Simulation summary

Within r2SCAN meta-GGA, the (001) surface of Ba<sub>4</sub>Cu<sub>3</sub>Si in Amm2 is found to have a surface energy of 0.27 J/m2.
The (001) surface of Eu<sub>2</sub>O<sub>11</sub>Te<sub>4</sub> in C2/c was studied in r2SCAN meta-GGA, where its ionization energy equals 5.64 eV.
Ag<sub>2</sub>BeGeSe<sub>4</sub> in I-4 was studied in a search for surface states (r²SCAN) (remark: may differ on a face or cut of like energy; a learned potential puts a cut that couldn't be used 0.08 J/m² lower), where its calculated reach of empty surface states into the gap equals 0.13 eV, its calculated reach of filled surface states into the gap equals 0.31 eV and its calculated part of the gap that surface states fill equals 0.44 eV.
Within r2SCAN meta-GGA, Hf<sub>5</sub>Ni<sub>21</sub>Pt<sub>5</sub>Te<sub>10</sub> in I4 is found to have a shear modulus of 43 GPa and a Young's modulus of 106 GPa.